Computed values

formula, system, method, remark, result
interstitial O in amorphous In-Zn oxide (In:Zn = 1:3), "at a site where it rests at charge 0 as a peroxide ion, with O bonded to Zn at 1.94 Å, In at 2.17 Å, and O bonded to Zn at 1.98 Å, In at 2.24 Å, In at 2.63 Å, Fermi level at the conduction band minimum, against ½O2", HSE06, "a learned potential made the glass; not checked against measurements, and a related check on crystals missed; one site in one model", "defect formation energy, q = 0 0.95 eV"
an interstitial H2 molecule in amorphous In-Ga-Zn oxide (In:Ga:Zn = 5:1:3), "mean over sites beside voids, Fermi level at the conduction band minimum, against H2 gas", r2SCAN, a learned potential made the glass; not checked against measurements, formation energy of molecular H₂ (q = 0) 0.21 eV
one added water molecule (whole or as two hydroxyls) in amorphous In-Ga-Zn oxide (In:Ga:Zn = 1:2:1), "at a site beside a void where it rests at charge 0 as two hydroxyls, with O bonded to Zn at 2.02 Å, Ga at 2.05 Å, Ga at 2.05 Å, and O bonded to Zn at 2.03 Å, In at 2.12 Å, Fermi level at the conduction band minimum, against water vapour", HSE06 (relaxed in HSE06), "a learned potential made the glass; not checked against measurements, and a related check on crystals missed; without dispersion; one site in one model", "defect formation energy, q = 0 -1.01 eV"
CCHCHC adsorbed on Ru(10-15), -, optB88-vdW//rev-vdW-DF2, the same calculation in rev-vdW-DF2 missed its lab check, formation energy with CH₄(g) and H₂(g) as reference states 3.35 eV
cyclo[CH₂CH₂CH₂CHCHCH] ring on Si-terminated WSi₂(112) (tetragonal phase), -, RPBE//rev-vdW-DF2, the same calculation in rev-vdW-DF2 missed its lab check, formation energy with CH₄(g) and H₂(g) as reference states 6.04 eV
H_i in a-In-Ga-O (In:Ga = 3:1), "mean of 8 sites, hydroxyl O bonded to 2 In + 1 Ga, E_F = E_CBM, relative to ½H₂", HSE06, a learned potential made the glass; not checked against measurements, "defect formation energy, q = +1 -0.85 eV"
O vacancy capturing one H in amorphous In-Zn-O (In:Zn = 5:1), "site mean, E_F set to the CBM, μ values = ½E(O₂) and ½E(H₂)", r2SCAN, a learned potential made the glass; not checked against measurements, "defect formation energy, q = +1 2.46 eV"
CH2C(O)CHC(CH2)O adsorbed on Rh(111), -, rev-vdW-DF2, this method missed its lab check, "ΔE_form with CH₄, H₂O and H₂ gases as the energy reference 4.47 eV"
SiHF₂ adsorbed on the W(110) surface, -, rev-vdW-DF2, this method missed its lab check, "ΔE_form with HF, SiH₄ and H₂ gases as the energy reference -4.18 eV"
Hf(N(CH3)2) adsorbed on Si-terminated HfSi(210) (axes b < c < a), -, rev-vdW-DF2, this method missed its lab check, "reaction energy to form it from solid hafnium and gaseous CH₄, NH₃ and H₂ 1.38 eV"
ScCp adsorbed on Sc/Si-terminated ScSi(010) (axes c < a < b), -, RPBE//rev-vdW-DF2, the same calculation in rev-vdW-DF2 missed its lab check; the program warned about an electronic state, "formation energy relative to Sc(s), CH₄(g) and H₂(g) 5.86 eV"
RuF adsorbed on Al-terminated RuAl(100), -, RPBE//rev-vdW-DF2, "the same calculation in rev-vdW-DF2 missed its lab check; some starts fell apart, so it may be short-lived", "formation energy relative to Ru(s), HF(g) and H₂(g) -0.04 eV"
TiCpCl adsorbed on N/Ti-terminated TiN(100), -, r2SCAN+rVV10//rev-vdW-DF2, the same calculation in rev-vdW-DF2 missed its lab check, "reaction energy to form it from solid titanium and gaseous CH₄, HCl and H₂ 2.57 eV"
near-interface N vacancy in SiO₂/Si₃N₄, "0.7 Å into the amorphous Si₃N₄ from interface 1, site bonded to 3 Si, E_F at the VBM of amorphous Si₃N₄, vs. N₂ molecules", HSE06, one site in one model; the defect moves or rebonds away from this site; not checked against measurements, formation energy (q = +1) 1.21 eV
Ti(N(CH3)2)2Cp adsorbed on Si-terminated C54-TiSi2(111), -, optB88-vdW//rev-vdW-DF2, the same calculation in rev-vdW-DF2 missed its lab check, "reaction energy to form it from solid titanium and gaseous CH₄, NH₃ and H₂ 5.86 eV"
an interstitial O2 molecule in amorphous In-Ga-Zn oxide (In:Ga:Zn = 5:1:6), "at a site beside a void where it rests at charge 0 as a triplet O2 molecule, with O bonded to no metal, and O bonded to no metal, Fermi level at the conduction band minimum, against O2 gas", HSE06, "a learned potential made the glass; not checked against measurements, and a related check on crystals missed; without dispersion; one site in one model", "defect formation energy, q = 0 1.36 eV; defect formation energy, q = -1 0.58 eV"
Al(C₂H₅)Cl* on Al-terminated Al₃Ti(110), -, r2SCAN+rVV10//rev-vdW-DF2, the same calculation in rev-vdW-DF2 missed its lab check, "reaction energy to form it from solid aluminum and gaseous CH₄, HCl and H₂ -0.90 eV"
Mo(CH₂CHCH₂)₂ adsorbed on the Mo(110) surface, -, rev-vdW-DF2, this method missed its lab check, "formation energy relative to Mo(s), CH₄(g) and H₂(g) 3.16 eV"
cyclo[CH2CH2CH2CH2CH] adsorbed on Si-terminated NiSi2(111), -, rev-vdW-DF2, this method missed its lab check, formation energy with CH₄(g) and H₂(g) as reference states 2.91 eV
CH3CH2CH2CH adsorbed on Si-terminated CoSi2(111), -, optB88-vdW//rev-vdW-DF2, the same calculation in rev-vdW-DF2 missed its lab check, formation energy with CH₄(g) and H₂(g) as reference states 2.46 eV
AlH on Al-terminated θ-CuAl₂(001), -, r2SCAN+rVV10//rev-vdW-DF2, the same calculation in rev-vdW-DF2 missed its lab check, E_f relative to Al(s) and H₂(g) 0.01 eV
Ni(iPr-amd) adsorbed on Ni/Si-terminated NiSi(111), "iPr-amd: N,N'-diisopropylacetamidinate", rev-vdW-DF2, this method missed its lab check, "reaction energy to form it from solid nickel and gaseous CH₄, NH₃ and H₂ 4.15 eV"
F_O in amorphous In-Ga oxide (In:Ga = 1:2), "Fermi level at the conduction band edge, reference states ½F₂ and ½O₂, oxygen site with original nearest neighbors Ga (1.84 Å) and In (2.11, 2.19 Å)", HSE06 (relaxed in HSE06), a learned potential made the glass; not checked against measurements; one site in one model, "defect formation energy, q = +1 -0.30 eV; defect formation energy, q = -1 0.13 eV"
N_O in amorphous Ga-Zn oxide (Ga:Zn = 1:5), "O site originally coordinated by Ga (1.82 Å) and three Zn (1.96, 2.02, 2.38 Å), E_F at the CBM, referenced to ½N₂ and ½O₂", HISS, "a learned potential made the glass; not checked against measurements, and a related check on crystals missed; a single hole may be bound too weakly; one site in one model", "defect formation energy, q = 0 4.41 eV"
CH₃CH(CH₃)NC(CH₃)N adsorbed on the Al/Ni termination of NiAl(110), -, r2SCAN+rVV10//rev-vdW-DF2, the same calculation in rev-vdW-DF2 missed its lab check, "ΔE_form with CH₄, NH₃ and H₂ gases as the energy reference 4.00 eV"
a-In-Ga-Zn-O (In:Ga:Zn = 2:1:3) containing an F_i defect, "fluoride when the charge is -1, F bridging Zn, In and In at 2.13, 2.36 and 2.45 Å respectively, Fermi level at the CB minimum, chemical potential set by ½F₂", HSE06 (relaxed in HSE06), a learned potential made the glass; not checked against measurements; one site in one model, "defect formation energy, q = -1 -2.62 eV"
a-In-Ga-Zn-O (In:Ga:Zn = 3:2:1) containing an O_i defect, "at a site where it rests at charge 0 as a peroxide ion, with O bonded to In at 2.13 Å, and O bonded to In at 2.26 Å, In at 2.36 Å, In at 2.37 Å, Fermi level at the conduction band minimum, against ½O2", HISS, "a learned potential made the glass; not checked against measurements, and a related check on crystals missed; one site in one model", "defect formation energy, q = 0 0.46 eV; defect formation energy, q = -2 -1.63 eV"
CH₃CNHCH₃ adsorbed on the Ir(111) surface, -, rev-vdW-DF2, this method missed its lab check, "ΔE_form with CH₄, NH₃ and H₂ gases as the energy reference 1.28 eV"
N on O's site in amorphous InGaZnO4 (cooled at 270 K/ps), "at an O site originally bonded to Zn at 2.00 Å, Zn at 2.00 Å, In at 2.09 Å, Ga at 2.26 Å, Fermi level at the conduction band minimum, against ½N2 and ½O2", HSE06, "a learned potential made the glass; not checked against measurements, and a related check on crystals missed; a single hole may be bound too weakly; one site in one model", "defect formation energy, q = 0 4.32 eV"
Mo(NH)(OH) on Mo/N-terminated β-Mo₂N(001), -, r2SCAN+rVV10//rev-vdW-DF2, the same calculation in rev-vdW-DF2 missed its lab check, "reaction energy to form it from solid molybdenum and gaseous NH₃, H₂O and H₂ -1.32 eV"
a-In₂O₃ with interstitial F, "at a site where it rests at charge -1 as a fluoride ion, with F bonded to In at 2.23 Å, In at 2.40 Å, In at 2.41 Å, In at 2.58 Å, Fermi level at the conduction band minimum, against ½F2", HSE06, a learned potential made the glass; not checked against measurements; one site in one model, "defect formation energy, q = -1 -3.30 eV"
PH₂ adsorbed on the Co/Si termination of CoSi(100), -, optB88-vdW//rev-vdW-DF2, the same calculation in rev-vdW-DF2 missed its lab check, formation energy with PH₃(g) and H₂(g) as reference states -1.20 eV